Calculated properties

Formula, Space group, System, Theory, Remark, Result
(110) ScZrGa₂ surface, Pmmm, film 4.8 angstroms in thickness, DFT (PBEsol), -, ⟨d_NN⟩ 2.855 angstrom; film thickness (nucleus to nucleus) 2.525 angstrom; min. internuclear distance 2.824 angstrom
LiAg₃, I4/mmm, -, MACE-MPA-0 (machine-learned potential), -, E_form -0.2 eV per atom
Be₂GaTi₃, P-3m1, -, DFT (PBEsol), -, E_form -0.2 eV per atom
(100) AgAl₅ surface, C2/m, film 21.0 angstroms in thickness, r2SCAN meta-GGA, -, ⟨d_NN⟩ 2.813 angstrom; film thickness (nucleus to nucleus) 18.79 angstrom; min. internuclear distance 2.800 angstrom
NaAlGe, P4/nmm, -, optB86b-vdW, doubtful: it includes the strain energy of another functional's geometry, E_form -0.2 eV per atom
Ga2NAs, R3m, "(11-20) surface, 5.4 Å film", r2SCAN meta-GGA, doubtful: it includes the strain energy of another functional's geometry, γ_surf 0.5 J/m²
AuPdSn₂, -, "(11-20)-oriented slab, ca. 8 Å thick", DFT (PBE), -, lattice parameter a 5.694 angstrom; cell parameter along the b axis 7.324 angstrom; ⟨d_NN⟩ 2.747 angstrom; z_max − z_min of the atomic positions 6.384 angstrom
AlIn₃GaP₅, Pm, -, r2SCAN+D3(BJ)-ATM, doubtful: it includes the strain energy of another functional's geometry, E_form -0.4 eV per atom